DFT results

Within DFT (r2SCAN), SnBa2Te3 [P-3m1, trigonal] is found to have a magnetic moment of 0.00 Bohr magnetons per atom.
Within hybrid DFT (HSE06), V3LaO6 [C2/m, monoclinic] is found to have a magnetic moment of 0.00 Bohr magnetons per atom.